Calculated properties

O interstitial migration in TaB2 (space group P6/mmm) was studied in r²SCAN+rVV10 on rescaled r²SCAN geometries (remark: not checked against measurements; the real crystal is probably full of vacancies, unlike this ideal one; a lower path may have been missed), where its diffusion barrier in the (001) plane without zero-point correction equals 0.90 eV and its migration energy Em within the (001) plane including r2SCAN ZPE equals 0.86 eV.
Within r²SCAN+rVV10 on rescaled r²SCAN geometries, S interstitial migration in Ni2Al3 (space group P-3m1) (in its equilibrium configuration S kicks out a host Ni atom and occupies its site) (remark: not checked against measurements; the lowest interstitial has a host atom off its site, which may take a high barrier to reach; in the undisturbed crystal it would dissolve less, bind to vacancies more strongly and perhaps move faster; reaching this path from the most stable site may cost more) is found to have a diffusion barrier in the (001) plane without zero-point correction of 0.78 eV and a migration energy Em within the (001) plane including r2SCAN ZPE of 0.76 eV.